DFT results

With DFT-r2SCAN, we obtain for TlAg2GaS4 [I-4, tetragonal] an energy separation between the two highest valence bands of 0.05 eV.
Calculations on C16H14 [C2/c] with r2SCAN+rVV10 yield an energy separation between the two highest valence bands of 0.00 eV.